formula, case, method, remark, result
pristine W(110), "reaction [C4H9S]* + HfCp2Cl2 → Cl* + [C4H9S]Hf(C5H5)2Cl (HfCp2Cl2 = dichlorobis(cyclopentadienyl)hafnium) at a full inhibitor layer of butanethiol (bound by BuSH → C4H9S* + ½ H2; 6.1 per nm²), lateral cell area 1.48 nm², under 10 Pa of gas", transition-state theory on rev-vdW-DF2//r2SCAN+rVV10, "not checked against measurements; an inhibitor lifts off the surface, over an unknown barrier; from a constrained structure, not a true saddle; with estimated vibrations", "Arrhenius activation energy referenced to the adsorbed state at 250 °C 6.19 eV; log k (base 10, k in s⁻¹) for the surface reaction from the adsorbed state at 250 °C -47.6; base-10 logarithm of the reactive sticking coefficient, 250 °C -63.1"
bare TiN(100), "reaction Ru(acac)2(CO)2 → C12H13O6Ru* + H* (by C-H scission, with the H going to the surface's N; Ru(acac)2(CO)2 = bis(acetylacetonato)dicarbonylruthenium) at a full inhibitor layer of bis(dimethylamino)dimethylsilane (bound by SiMe2(NMe2)2 → SiC4H12N* + C2H6N*; 1.1 per nm²), less one molecule per cell,, 1.78 nm² cell, gas at 10 Pa", transition-state theory on r2SCAN+rVV10, not checked against measurements; with estimated vibrations, "Arrhenius activation energy referenced to the adsorbed state at 250 °C 1.14 eV; log10 of the pre-exponential factor for the reaction from the adsorbed state in s⁻¹ at 250 °C 13.1; log k (base 10, k in s⁻¹) for the surface reaction from the adsorbed state at 250 °C 2.1; log10 of the rate constant of the reverse reaction in s⁻¹ at 250 °C 12.4; log10 of the forward turnover frequency in s⁻¹ at 250 °C, neglecting the reverse reaction 2.1"
"Si₃N₄ (amorphous, 4.3 F and 4.3 NH per nm² of surface)", "reaction Mo(PhEt)2 → Mo(PhEt)* + PhEt (Mo(PhEt)2 = bis(ethylbenzene)molybdenum), lateral cell area 1.16 nm², under 10 Pa of gas", transition-state theory on HSE06-D3(BJ)//r2SCAN+rVV10, "r2SCAN+rVV10 missed its lab check on sticking probabilities; a lower path may exist; an upper limit; crowded by its periodic images; from a constrained structure, not a true saddle; its edge-sharing tetrahedra may be unusually reactive; one patch of a glass that a learned potential made; the slab has a lower form; with estimated vibrations", "Arrhenius activation energy referenced to the adsorbed state at 250 °C 2.08 eV; log k (base 10, k in s⁻¹) for the surface reaction from the adsorbed state at 250 °C -9.0"
amorphous SiO2 with 4.1 OH per nm², "reaction C4H11O2Si* + H2 → C4H12O2Si + H* at a full inhibitor layer of butyltrihydroxysilane (bound by Si(nBu)(OH)3 + H* → SiC4H11O2* + H2O; 2.8 per nm²), 1.45 nm² cell, gas at 10 Pa", transition-state theory on optB88-vdW//r2SCAN+rVV10, r2SCAN+rVV10 missed its lab check on layers' densities and losses; one patch of a glass that a learned potential made; the slab has a lower form, "Arrhenius activation energy referenced to the adsorbed state at 250 °C 2.64 eV; log k (base 10, k in s⁻¹) for the surface reaction from the adsorbed state at 250 °C -15.2; log10 of the rate constant of the reverse reaction in s⁻¹ at 250 °C -3.8; Ea for desorption of the gaseous product (Arrhenius, 250 °C) 1.53 eV; log10(k_des/s⁻¹) of the gaseous product at 250 °C 4.7; base-10 logarithm of the reactive sticking coefficient, 250 °C -27.4"
"(OH + H)/Si(100)-(2×1) (1 OH and 1 H per dimer, all OH on the same side of the row)", "reaction O-[C3H9Si]* + HfCl4 → O-HfCl3* + [C3H9Si]Cl at a full inhibitor layer of (dimethylamino)trimethylsilane (bound by SiMe3(NMe2) + H* → SiC3H9* + C2H7N; 3.4 per nm²), lateral cell area 1.18 nm², under 10 Pa of gas", transition-state theory on ωB97M-V//r2SCAN+rVV10, "not checked against measurements; from a constrained structure, not a true saddle; with estimated vibrations", "Arrhenius activation energy referenced to the adsorbed state at 250 °C 3.01 eV; log k (base 10, k in s⁻¹) for the surface reaction from the adsorbed state at 250 °C -17.5; base-10 logarithm of the reactive sticking coefficient, 250 °C -31.7"
amorphous RuO₂ film on Ru(0001) bearing 3.8 OH/nm² (model of the native oxide on Ru), "reaction C2H3O2* + H2O → AcOH + OH* at a full inhibitor layer of acetic acid (bound by AcOH + OH* → C2H3O2* + H2O; 3.8 per nm²), lateral cell area 1.57 nm², under 10 Pa of gas", transition-state theory on rev-vdW-DF2//r2SCAN+rVV10, r2SCAN+rVV10 missed its lab check on layers' densities and losses; its electronic state is in doubt; one patch of a glass that a learned potential made; other bonds change too; with estimated vibrations, "Arrhenius activation energy referenced to the adsorbed state at 250 °C 1.40 eV; log k (base 10, k in s⁻¹) for the surface reaction from the adsorbed state at 250 °C 2.6; base-10 logarithm of the reactive sticking coefficient, 250 °C -6.6"
pristine Ru(101̄0), "reaction MoO2Cl2 → MoO2Cl* + Cl* at a full inhibitor layer of (dimethylamino)trimethylsilane (bound by SiMe3(NMe2) → SiC5H14N* + ½ H2; 2.2 per nm²), lateral cell area 0.92 nm², under 10 Pa of gas", transition-state theory on optB88-vdW//r2SCAN+rVV10, not checked against measurements; its electronic state is in doubt; r2SCAN+rVV10's magnetism here may be an artefact; with estimated vibrations, "Arrhenius activation energy referenced to the adsorbed state at 400 °C 0.21 eV; log k (base 10, k in s⁻¹) for the surface reaction from the adsorbed state at 400 °C 11.7; log10 of the rate constant of the reverse reaction in s⁻¹ at 400 °C 11.0; log10 of the forward turnover frequency in s⁻¹ at 400 °C, neglecting the reverse reaction 4.2"
bare Cu(111), "reaction [C2H3O2]* + CoCp(CO)2 → [C2H3O2]Co(C5H5)(CO)* + CO (CoCp(CO)2 = dicarbonyl(cyclopentadienyl)cobalt) at a full inhibitor layer of acetic acid (bound by AcOH → C2H3O2* + ½ H2; 6.7 per nm²), 1.48 nm² cell, gas at 10 Pa", transition-state theory on r2SCAN+rVV10, not checked against measurements; its electronic state is in doubt; with estimated vibrations, "Arrhenius activation energy referenced to the adsorbed state at 250 °C 1.67 eV; log10 of the pre-exponential factor for the reaction from the adsorbed state in s⁻¹ at 250 °C 12.6; log k (base 10, k in s⁻¹) for the surface reaction from the adsorbed state at 250 °C -3.5; log10 of the rate constant of the reverse reaction in s⁻¹ at 250 °C 12.6; base-10 logarithm of the reactive sticking coefficient, 250 °C -17.5"
rutile SnO₂(110) with 4.7 nm⁻² terminal OH and 4.7 nm⁻² bridging OH, "reaction O-H* + Ru(tmm)(CO)3 → O-Ru(CO)3(tmm·H)* (Ru(tmm)(CO)3 = tricarbonyl(trimethylenemethane)ruthenium), lateral cell area 1.29 nm², under 10 Pa of gas", transition-state theory on ωB97M-V//r2SCAN+rVV10, r2SCAN+rVV10 missed its lab check on sticking probabilities; a lower path may exist; other bonds change too; sensitive to the slab's thickness, "Arrhenius activation energy referenced to the adsorbed state at 250 °C 1.08 eV; log k (base 10, k in s⁻¹) for the surface reaction from the adsorbed state at 250 °C 1.9; log10 of the rate constant of the reverse reaction in s⁻¹ at 250 °C 4.0; log10 of the forward turnover frequency in s⁻¹ at 250 °C, neglecting the reverse reaction -6.4"
"wurtzite CoO(0001) with 5.7 bridging OH per nm² (a model of cobalt's native oxide), carrying the product of RuCp2 → C10H9Ru* + H* (by C-H scission, and then H2O leaves to the gas, taking the surface's OH with it)", "reaction Ru(C5H5)(C5H4)* + H2 → RuH(C5H4)* + CpH, lateral cell area 1.40 nm², under 10 Pa of gas", transition-state theory on optB88-vdW//r2SCAN+rVV10, not checked against measurements; the precursor's own reaction is doubtful; this method nearly closes the oxide's gap, "Arrhenius activation energy referenced to the adsorbed state at 250 °C 1.88 eV; log k (base 10, k in s⁻¹) for the surface reaction from the adsorbed state at 250 °C -6.8; log10 of the rate constant of the reverse reaction in s⁻¹ at 250 °C 12.9; Ea for desorption of the gaseous product (Arrhenius, 250 °C) 0.69 eV; log10(k_des/s⁻¹) of the gaseous product at 250 °C 11.1; base-10 logarithm of the reactive sticking coefficient, 250 °C -21.6"
a-HfO₂ (F coverage: 6.7 nm⁻²), "reaction MoO2Cl2 → MoO2Cl* + Cl* (with one of the surface's O pulled off it and onto the Mo in the product's settled form), lateral cell area 1.19 nm², under 10 Pa of gas", transition-state theory on optB88-vdW//r2SCAN+rVV10, r2SCAN+rVV10 missed its lab check on sticking probabilities; includes a rearrangement of the surface; one patch of a glass that a learned potential made; the slab has a lower form, "Arrhenius activation energy referenced to the adsorbed state at 250 °C 0.53 eV; log k (base 10, k in s⁻¹) for the surface reaction from the adsorbed state at 250 °C 7.8; log10 of the forward turnover frequency in s⁻¹ at 250 °C, neglecting the reverse reaction 4.2"
bare Rh(111), "reaction MoF6 → MoF5* + F*, 0.99 nm² cell, gas at 10 Pa", transition-state theory on optB88-vdW//r2SCAN+rVV10, r2SCAN+rVV10 missed its lab check on sticking probabilities; its electronic state is in doubt; r2SCAN+rVV10's magnetism here may be an artefact, "Arrhenius activation energy referenced to the adsorbed state at 250 °C 0.47 eV; log k (base 10, k in s⁻¹) for the surface reaction from the adsorbed state at 250 °C 7.2; log10 of the rate constant of the reverse reaction in s⁻¹ at 250 °C 11.2; log10 of the forward turnover frequency in s⁻¹ at 250 °C, neglecting the reverse reaction 4.2"
a-Al₂O₃ (F coverage: 7.2 nm⁻²), "reaction F* + MoCl5 → Cl* + MoFCl4 at a full inhibitor layer of aniline (bound by aniline → aniline*; 0.9 per nm²), lateral cell area 1.11 nm², under 10 Pa of gas", transition-state theory on optB88-vdW//r2SCAN+rVV10, "not checked against measurements; from a constrained structure, not a true saddle; one patch of a glass that a learned potential made; the products lie above the transition state; the slab has a lower form; with estimated vibrations", "Arrhenius activation energy referenced to the adsorbed state at 400 °C 0.65 eV; log k (base 10, k in s⁻¹) for the surface reaction from the adsorbed state at 400 °C 8.3; base-10 logarithm of the reactive sticking coefficient, 400 °C -2.9"
H-terminated Si₀.₅Ge₀.₅(100)-(2×1) (one H per dimer atom), "reaction Ge-H* + MoOCl4 → Ge-MoOCl3* + HCl, lateral cell area 1.22 nm², under 10 Pa of gas", transition-state theory on HSE06-D3(BJ)//r2SCAN+rVV10, r2SCAN+rVV10 missed its lab check on sticking probabilities; an electron probably moves on adsorption; its electronic state is in doubt; one random arrangement of the alloy; with estimated vibrations, "Arrhenius activation energy referenced to the adsorbed state at 250 °C 0.90 eV; log k (base 10, k in s⁻¹) for the surface reaction from the adsorbed state at 250 °C 4.4"
Cu2O(100) with 5.6 bridging OH per nm² (a model of copper's native oxide), "reaction O-H* + HfCl4 → O-HfCl3* + HCl at a full inhibitor layer of bis(dimethylamino)dimethylsilane (bound by SiMe2(NMe2)2 + H* → SiC4H12N* + C2H7N; 1.4 per nm²), less one molecule per cell,, 1.43 nm² cell, gas at 10 Pa", transition-state theory on rev-vdW-DF2//r2SCAN+rVV10, "not checked against measurements; from a constrained structure, not a true saddle; the true top may be higher; with estimated vibrations", "Arrhenius activation energy referenced to the adsorbed state at 250 °C 0.59 eV; log k (base 10, k in s⁻¹) for the surface reaction from the adsorbed state at 250 °C 7.4; base-10 logarithm of the reactive sticking coefficient, 250 °C 0.0"
"amorphous MoO₃, OH coverage 4.1 nm⁻² (native MoOx model)", "reaction O-H* + MoO2Cl2 → O-MoO2Cl* + HCl at a full inhibitor layer of pyridine (bound by pyridine → C5H4N* + H*; 2.0 per nm²), less one molecule per cell,, lateral cell area 1.46 nm², under 10 Pa of gas", transition-state theory on HSE06-D3(BJ)//r2SCAN+rVV10, "not checked against measurements; a lower path may exist; from a constrained structure, not a true saddle; its electronic state is in doubt; one patch of a glass that a learned potential made; the constraint may raise the top; with estimated vibrations", "Arrhenius activation energy referenced to the adsorbed state at 400 °C 1.39 eV; log k (base 10, k in s⁻¹) for the surface reaction from the adsorbed state at 400 °C 2.8"
bare Mo(110), "reaction CoCp(CO)2 → C7H4CoO2* + H* (by C-H scission; CoCp(CO)2 = dicarbonyl(cyclopentadienyl)cobalt), 1.12 nm² cell, gas at 10 Pa", transition-state theory on rev-vdW-DF2//r2SCAN+rVV10, this method missed its lab check on sticking probabilities; a structure isn't fully relaxed; the adsorbed molecule has a nearly broken bond; with estimated vibrations, "Arrhenius activation energy referenced to the adsorbed state at 250 °C 0.71 eV; log k (base 10, k in s⁻¹) for the surface reaction from the adsorbed state at 250 °C 6.5"
"bare cubic TaN(100), distorted", "reaction HfCl4 → HfCl3* + Cl* at a full inhibitor layer of ethanol (bound by EtOH → C2H5O* + ½ H2; 7.8 per nm²), lateral cell area 1.54 nm², under 10 Pa of gas", transition-state theory on optB88-vdW//r2SCAN+rVV10, "not checked against measurements; from a constrained structure, not a true saddle; its electronic state is in doubt; the ideal slab's distortion is peculiar to this cell; with estimated vibrations", "Arrhenius activation energy referenced to the adsorbed state at 250 °C 3.70 eV; log k (base 10, k in s⁻¹) for the surface reaction from the adsorbed state at 250 °C -24.0; base-10 logarithm of the reactive sticking coefficient, 250 °C -37.0"